Computed values

crystal	system	functional	remark	surface reaction energy ΔE, each adsorbate in its own cell [eV]
the reaction CH3N(C)CH2* → CH3N(C)CH* + H* on Ru(0001)	-	r²SCAN+rVV10//rev-vdW-DF2	not checked against measurements	-0.11
the reaction HCOOH* → COOH* + H* on Mo(110) precovered with 7.1 F per nm²	1.12 nm² cell	optB88-vdW//rev-vdW-DF2	not checked against measurements; the layer rearranges into a higher form than its reference, and a lower one may exist	-0.13